We ran r²SCAN+rVV10 on the reaction O-InMe2* + H2Se → O-InMe(SeH)* + CH4 (co-reactant's ligand exchange; following O-H* + InMe3 → O-InMe2* + CH4; the grafted In is bonded to one O and one OH of the surface) on OH-terminated α-cristobalite SiO$_2$(101) with 4.9 OH nm⁻² as single silanols (cell area 1.63 nm²) (remark: this method missed its lab check on barriers) and found that its energy barrier relative to the adsorbed reactants is 0.69 eV, its ΔE‡ relative to separated reactants is 0.27 eV and its E(TS) − E(adsorbed products) is 1.82 eV.